{"compound": "aluminum(III) oxide", "space_group": "P6₃/mmc, hexagonal", "system": "(101̄0) surface plane, 10.5 Å thick", "method": "DFT (PBEsol)", "CBM depth below vacuum [eV]": 3.58, "measured": "Al2O3 (amorphous): electron affinity 3 eV"}
{"compound": "SrTaF₇", "space_group": "P2₁/m, monoclinic", "system": "(010) surface plane, 14.4 Å thick", "method": "hybrid DFT (HSE06)", "CBM depth below vacuum [eV]": 3.28}
{"compound": "Hf2ZrSn2S10", "space_group": "Cm", "system": "sheet, 2 layers", "method": "r²SCAN+rVV10", "CBM depth below vacuum [eV]": 5.79}
{"compound": "HfTeSe₄", "system": "freestanding sheet", "method": "TASK", "CBM depth below vacuum [eV]": 4.22}
{"compound": "AgBi₂O₃F", "space_group": "P2₁/m, monoclinic", "system": "(010) surface plane, 8.9 Å thick", "method": "DFT-LDA", "CBM depth below vacuum [eV]": 3.43}
{"compound": "Cs₂Rb₂OAt₂", "space_group": "I4/mmm, tetragonal", "system": "(100) surface plane, 5.7 Å thick", "method": "hybrid DFT (HSE06)", "CBM depth below vacuum [eV]": 1.52}
{"compound": "calcium dioxide", "space_group": "C2/c, monoclinic", "system": "(010) surface plane, 7.1 Å thick", "method": "DFT (r2SCAN)", "CBM depth below vacuum [eV]": 1.23}
{"compound": "SrAs₂O₆", "space_group": "P6₃/mcm, hexagonal", "system": "(101̄1) surface plane, 3.9 Å thick", "method": "hybrid DFT (HSE06)", "CBM depth below vacuum [eV]": 3.56}
{"compound": "RbLiCl2", "space_group": "P4/nmm", "system": "(100) surface, 7.1 Å film", "method": "HSE12s", "CBM depth below vacuum [eV]": 1.34}
{"compound": "scandium thiophosphate", "system": "freestanding sheet", "method": "DFT (PBEsol)", "CBM depth below vacuum [eV]": 4.62}
{"compound": "Bi₃SeS₃", "space_group": "P2₁/m, monoclinic", "system": "(010) surface plane, 7.7 Å thick", "method": "HSEsol", "CBM depth below vacuum [eV]": 4.00}
{"compound": "CsAuSe₃", "space_group": "C2/c, monoclinic", "system": "(001) surface plane, 3.5 Å thick", "method": "DFT (PBEsol)", "CBM depth below vacuum [eV]": 3.15}
{"compound": "YAgSe₂", "space_group": "P4̄2₁m, tetragonal", "system": "(001) surface plane, 8.6 Å thick", "method": "DFT (PBEsol)", "CBM depth below vacuum [eV]": 3.71}
{"compound": "Zn₂CdO₃", "space_group": "Cmc2₁, orthorhombic", "system": "(100) surface plane, 10.1 Å thick", "method": "PBEsol+D3", "CBM depth below vacuum [eV]": 5.24}
{"compound": "K2CdSbH", "space_group": "P21/m", "system": "(100) surface, 14.1 Å film", "method": "HSEsol", "CBM depth below vacuum [eV]": 0.98}
{"compound": "BeCdSe₂", "space_group": "Pna2₁, orthorhombic", "system": "(100) surface plane, 13.5 Å thick", "method": "TASK", "CBM depth below vacuum [eV]": 2.82}